r2SCAN+rVV10 run on vacuum-separated ZrO2 (001) slab containing 3 cation planes and constructed from the non-centrosymmetric orthorhombic structure (space group Pca2_1), polar axis: c, cell area: 27 Å², adsorbed H2O: 2 per face, H⁺ moved from positive to negative face: 1 (remark: not checked against measurements) finished: average metal–oxygen bond distance for O bonded to 3 cations at the negatively poled surface = 2.11 Å, mean Bader charge on O atoms coordinated to 3 cations on the negatively poled surface = -1.32 e, average length of the bond from OH to its 1 coordinating metal ion at the negative polar termination = 2.16 Å, average QTAIM charge of OH with 1 cation neighbor at the surface with negative polarization charge = -0.70 e, mean bond length ⟨d⟩ between OH and its 2 cation neighbours on the face with negative bound charge = 2.20 Å, mean q_Bader of OH bound to 2 cations (P− surface) = -0.69 e
r2SCAN+rVV10 run on vacuum-separated HfO2 (010) slab containing 6 cation planes and constructed from the non-centrosymmetric orthorhombic structure (space group Pca2_1), top and bottom surfaces each with 2 NH replacing oxygen per 26 Å² cell, polar direction c (remark: not checked against measurements) finished: average metal–oxygen bond distance for surface O bonded to 3 cations = 2.11 Å, mean Bader charge q_B of μ_3-O at the surface = -1.34 e, average metal–oxygen bond distance for surface O bonded to 4 cations = 2.18 Å, mean Bader charge q_B of μ_4-O at the surface = -1.32 e